Computed values

crystal & space group & system & theory & result \\
\hline
AuMgP & No. 62 & - & DFT-LDA & density of states within about 0.4 eV of the Fermi level 0.171 states/eV per atom \\
CrO8V3 & No. 65 & biaxial ε∥ = +0.5%, (001) plane & revPBE & density of states within about 0.4 eV of the Fermi level 0.408 states/eV per atom; spin polarisation near the Fermi level 84.17 %; largest spin moment on one atom 2.424 μB \\